| Crystal | Space group | Functional | Density of states within about 0.2 eV of the Fermi level [states/eV per atom] | Mean Fermi velocity [10⁵ m/s] |
|---|---|---|---|---|
| ReTiB2 | Amm2 | SOGGA11 | 0.453 | 4.391 |